formula, symmetry, system, measured, functional, remark, computed band-gap energy [eV]
TaCo2Ga, #225, "-3.6% (001) biaxial strain, out-of-plane dimension fixed", -, HSE, -, 0.00
GaAl2As3, I-4m2, -, -, B1WC, -, 2.06
CuNiP, #216, -, -, HSE12s, -, 0.00
TaSn3S5Se3, #6, -, -, HSE, -, 0.00
Ti2Pt2PbSi, #160, constrained to the Ti2Pt2GeSi lattice, -, HSE, -, 1.32
AlO, #71, constrained to the GaO lattice, -, HSE, -, 3.41
ScNbRh4, #216, -, -, HSE, -, 0.00
YAgO2, #194, under 8 GPa, -, HSE, -, 4.01
CuNiSn4, #166, -, -, HSE, -, 0.00
Ca2YS3, #164, -3% [0001] uniaxial strain, -, GGA-PBEsol, -, 0.00
AsGa3N4, R3m, on the lattice of InGa3N4, -, HSE, -, 0.37
Pd3Au, #139, under 2 GPa, -, HISS, doubtful: it relaxed to a cell whose proportions differ from the given one's by over 8%, 0.00
Ca3SbBr3, Pm-3m, -, -, HSE, -, 2.60
MoAl, #51, -, -, HISS, -, 0.00
TaCu2, #71, -, -, r²SCAN, -, 0.00
Mg2AgInS4, #8, -, -, SCAN0, -, 2.60
PbCdSn2Se4, #12, -, -, DSH+SOC, -, 0.45
Ti2Ge3C5, #156, -, -, r²SCAN, -, 1.17
InAlAsSb, #25, (100) in-plane biaxial strain of -3.6%, -, r²SCAN0, -, 1.80
ordered Si0.5Ge0.5, #95, -1.2% [001] uniaxial strain, "Si0.5Ge0.5 (alloy, amorphous): optical gap 1.43 eV (film, hydrogenated a-Si,Ge:H, about 50 at.% Ge, magnetron sputtered, Tauc plot)", HSEsol, -, 0.75
SiSe2, Ibam, on the lattice of SiS2, unstrained SiSe2 (phase not stated): band gap 2.4 eV, HSE06+D3(BJ), -, 2.20
Cs2ScO6Cl, #225, -, -, sX-LDA, -, 2.15
ordered TiSi0.5Ge0.5, #6, -, -, r²SCAN, -, 0.00
ordered In0.6Al0.4N, #44, -, "In0.6Al0.4N (alloy, P63mc): optical gap 2.3 eV (film, 298 K, apparent gap, high residual carrier concentration, optical transmittance)", HSE, -, 1.80
Ba6SSe3Te2, C2/m, -, -, HSE, -, 2.49
ordered Si0.875Ge0.125, #121, -, -, r²SCAN0, -, 1.78
Ba2InPO6, #225, constrained to the Ba2InSbO6 lattice, -, HISS+SOC, -, 1.73
KAgC2, #131, -, -, DSH, -, 5.17
NiAl, #74, -, "NiAl (CsCl structure, Pm-3m): band gap 0 eV (metallic, no gap)", HISS, -, 0.00
GeZr2S3Se3, #156, (10-10) in-plane biaxial strain of -0.75%, -, HISS, -, 0.81
Al2Se3, #9, -, "band gap 3.1 eV (α, monoclinic)", GGA-PBEsol, -, 1.83
ordered HgS0.4Te0.6, #44, constrained to the Cd5S2Te3 lattice, -, GGA-PBEsol, -, 0.00